Calculated properties

When Al1 Ga1 La6 Tl4 (C2/m) is calculated with PBEsol (remark: doubtful: it relaxed to a cell whose proportions differ from the given one's by over 8%), the formation energy is -0.44 eV/atom.